PBEsol on HSE06 geometries predicts that a gallium vacancy in GaAs (charge -1, spin 1, about C3v symmetry, nucleus: As with 3 Ga at 2.43 Å, 3.63 Å from the atom with the most spin) (remark: probably depends on the cell's size; rough, as it's sensitive to the k-mesh) has a CQ(⁷⁵As) of -37.9 MHz. DD-PBE0 on HSE06 geometries gives a silicon vacancy next to substitutional arsenic on the silicon site in alpha-quartz SiO2 (charge 0, spin 1/2, about C1 symmetry, nucleus: As with 4 O at 1.60 to 1.73 Å, part of the defect, 3.85 Å from the atom with the most spin) a CQ(⁷⁵As) of -144 MHz and a site spin magnetisation (Voronoi-cell integration) of 0.000 electrons. DD-PBE0 on HSE06 geometries gives substitutional arsenic on the nitrogen site in beta-Si3N4 (charge -1, spin 1/2, on the N site with 3 Si at a mean 1.74 Å, about C1 symmetry, nucleus: As with 3 Si at 2.15 to 2.25 Å, part of the defect, 2.25 Å from the atom with the most spin) (remark: this charge is never the stable one) a CQ(⁷⁵As) of 48.5 MHz and a site spin magnetisation (Voronoi-cell integration) of 0.005 electrons. PBEsol on HSE06 geometries gives a gallium vacancy next to substitutional arsenic on the nitrogen site in GaN (charge -2, spin 1/2, about Cs symmetry, nucleus: As with 3 Ga at 2.36 to 2.37 Å, part of the defect and with the most spin) a CQ(⁷⁵As) of 142 MHz and a site spin magnetisation (Voronoi-cell integration) of 0.288 electrons. r2SCAN on HSE06 geometries gives an arsenic interstitial defect in Si (charge 0, spin 1/2, about Cs symmetry, nucleus: As with 3 Si at 2.27 to 2.71 Å, part of the defect and with the most spin) a CQ(⁷⁵As) of 110 MHz and a site spin magnetisation (Voronoi-cell integration) of 0.403 electrons. DD-PBE0 on HSE06 geometries gives the arsenic–vacancy pair in diamond (C) (charge 0, spin 1/2, about C2h symmetry, nucleus: As with 6 C at 1.99 to 2.02 Å, part of the defect, 2.01 Å from the atom with the most spin) a CQ(⁷⁵As) of 58.7 MHz and a site spin magnetisation (Voronoi-cell integration) of -0.004 electrons. DD-PBE0 on HSE06 geometries gives substitutional arsenic on the oxygen site in α-Al2O3 in R-3c (charge 0, spin 1/2, about C2 symmetry, nucleus: As with 4 Al at 2.15 to 2.28 Å, part of the defect and with the most spin) a CQ(⁷⁵As) of 357 MHz and a site spin magnetisation (Voronoi-cell integration) of 0.603 electrons.